Simulation summary

Measurements on Mg2O4Si (olivine, Pnma) find a formation enthalpy of -2170.4 kJ/mol (298.15 K). MACE-MPA-0 (machine-learned potential) gives Mg2O4Si (space group Fddd) an enthalpy of formation of -2.89 eV/atom.
HSE predicts that a neutral vacant Nb site in NbTiV (space group P4/nmm) (24-atom cell) has a DOS near EF (about ±0.4 eV) of 1.032 states/eV per atom.
r2SCAN+rVV10 predicts that TaMnRh6 (space group P4/mmm) (remark: doubtful: it includes the strain energy of another functional's geometry) has an enthalpy of formation of -0.43 eV/atom.
HSE predicts that Fe substituting for Zn (site 4 of 4) in HgZn2Se3 (space group P3m1) (1 in 12) has a theoretical HOMO-LUMO energy gap ΔEHL of 0.602 eV, a cell spin magnetic moment of 4 μ_B and a largest local magnetic moment (spin contribution) of 3.534 μ_B.